Within LDA+SOC, Pt$_{3}$ReY$_{2}$Si$_{4}$ (P$\bar{4}$m2, no. 115) is found to have a N(E) within ~0.2 eV of E$_{F}$ of 0.383 states/eV per atom.
Within DFT-HSE06, Au$_{2}$Cu$_{2}$AgPd$_{3}$ (R3m, no. 160) is found to have a N(E) within ~0.2 eV of E$_{F}$ of 0.247 states/eV per atom.
Ba3Al2In4 (C2/m) (at 3 GPa) was studied in DFT-PBEsol, where its N(E) within ~0.2 eV of E$_{F}$ equals 0.497 states/eV per atom.
Within optB88-vdW, Al$_{3}$Pd$_{7}$ (C2/m, no. 12) is found to have a N(E) within ~0.2 eV of E$_{F}$ of 0.298 states/eV per atom.
Ti$_{2}$LaB$_{2}$ (I4/mmm, no. 139) was studied in DFT-r2SCAN, where its N(E) within ~0.2 eV of E$_{F}$ equals 0.612 states/eV per atom.
Mo$_{5}$Nb$_{3}$ (P4/mmm, no. 123) was studied in SG4, where its N(E) within ~0.2 eV of E$_{F}$ equals 0.493 states/eV per atom.
Within WC, NbZnF$_{6}$ (Fm$\bar{3}$m, no. 225) (remark: doubtful: the average over energy may be far from the value at the Fermi level itself, and can even change the other way) is found to have a N(E) within ~0.2 eV of E$_{F}$ of 1.839 states/eV per atom.
PdFe4 (C2/m) was studied in DFT-r2SCAN, where its N(E) within ~0.2 eV of E$_{F}$ equals 0.544 states/eV per atom, its degree of spin polarisation around E$_{F}$ equals -55.91 % and its largest local spin magnetic moment μ$_{spin}$ equals 2.901 Bohr magnetons.
Within DFT-r2SCAN, InNb$_{2}$O$_{6}$ (C2/m, no. 12) (pressurized to 16 GPa) is found to have a N(E) within ~0.2 eV of E$_{F}$ of 0.582 states/eV per atom.
Cr$_{3}$NbC$_{4}$ (Fmm2, no. 42) was studied in DFT-r2SCAN, where its N(E) within ~0.2 eV of E$_{F}$ equals 0.411 states/eV per atom.
Within OFR2, LuCoGa5 (P4/mmm) is found to have a N(E) within ~0.2 eV of E$_{F}$ of 0.274 states/eV per atom.
FeMn$_{2}$Si (I4/mmm, no. 139) was studied in WC (remark: doubtful), where its N(E) within ~0.2 eV of E$_{F}$ equals 0.834 states/eV per atom, its degree of spin polarisation around E$_{F}$ equals 86.67 % and its largest local spin magnetic moment μ$_{spin}$ equals 2.261 Bohr magnetons.
Within HSE12, CuNi$_{6}$Pt (P4/mmm, no. 123) is found to have a N(E) within ~0.2 eV of E$_{F}$ of 0.269 states/eV per atom, a degree of spin polarisation around E$_{F}$ of -38.00 % and a largest local spin magnetic moment μ$_{spin}$ of 1.307 Bohr magnetons.
Within SCAN, Ga$_{3}$AsBi$_{2}$ (P4/mmm, no. 123) (using the Ga$_{3}$PBi$_{2}$ cell parameters) is found to have a N(E) within ~0.2 eV of E$_{F}$ of 0.445 states/eV per atom.
InAu$_{2}$Gd$_{2}$ (P4/mbm, no. 127) was studied in HSEsol, where its N(E) within ~0.2 eV of E$_{F}$ equals 0.405 states/eV per atom, its degree of spin polarisation around E$_{F}$ equals -13.73 % and its largest local spin magnetic moment μ$_{spin}$ equals 7.199 Bohr magnetons.
Within DFT-r2SCAN, Ni$_{4}$Pd$_{5}$ (Immm, no. 71) (+2% strain along [100], no Poisson relaxation) is found to have a N(E) within ~0.2 eV of E$_{F}$ of 0.901 states/eV per atom, a degree of spin polarisation around E$_{F}$ of -69.92 %, a largest local spin magnetic moment μ$_{spin}$ of 1.031 Bohr magnetons, an energy relative to the unstrained structure of 3.811 meV per atom and an axial stress under uniaxial loading (tensile positive) of 4.824 GPa.
Br₆Cs₂U (Fm3̄m) was studied in DFT-HSE06 (remark: doubtful), where its N(E) within ~0.2 eV of E$_{F}$ equals 0.926 states/eV per atom and its degree of spin polarisation around E$_{F}$ equals 100 %.
Within DFT-PBEsol, Pt3Mn4 (R3) (at 10 GPa) (remark: not the ground state; doubtful: the cells may be in different spin or electronic states, so their differences needn't come from the stated change) is found to have a N(E) within ~0.2 eV of E$_{F}$ of 1.239 states/eV per atom, a degree of spin polarisation around E$_{F}$ of 4.48 % and a largest local spin magnetic moment μ$_{spin}$ of 1.887 Bohr magnetons.
dinickel germanide (Ni$_{2}$Ge) (P6$_{3}$/mmc, no. 194) was studied in v2-sregTM, where its N(E) within ~0.2 eV of E$_{F}$ equals 0.613 states/eV per atom.
Within MS0, CoGaF$_{6}$ (R$\bar{3}$, no. 148) (pressurized to 10 GPa) is found to have a N(E) within ~0.2 eV of E$_{F}$ of 0.588 states/eV per atom, a degree of spin polarisation around E$_{F}$ of -99.98 % and a largest local spin magnetic moment μ$_{spin}$ of 3.229 Bohr magnetons.
GeCPb$_{6}$ (Cmm2, no. 35) was studied in LAK (remark: doubtful), where its N(E) within ~0.2 eV of E$_{F}$ equals 0.293 states/eV per atom.
Within vdW-DF-cx, Ni$_{3}$Pt$_{2}$Mo$_{3}$Mn$_{2}$ (P4/mmm, no. 123) is found to have a N(E) within ~0.2 eV of E$_{F}$ of 0.900 states/eV per atom, a degree of spin polarisation around E$_{F}$ of -6.62 % and a largest local spin magnetic moment μ$_{spin}$ of 3.193 Bohr magnetons.
SiAl2C (R-3m) was studied in DFT-r2SCAN, where its N(E) within ~0.2 eV of E$_{F}$ equals 0.168 states/eV per atom and its avg. Fermi velocity v$_{F}$ equals 11.39 10⁵ m/s.
In$_{2}$Ag$_{2}$Cu$_{4}$Ni (C2/m, no. 12) (using the AuCu$_{4}$Ag$_{2}$In$_{2}$ cell parameters) was studied in SOGGA, where its N(E) within ~0.2 eV of E$_{F}$ equals 0.393 states/eV per atom.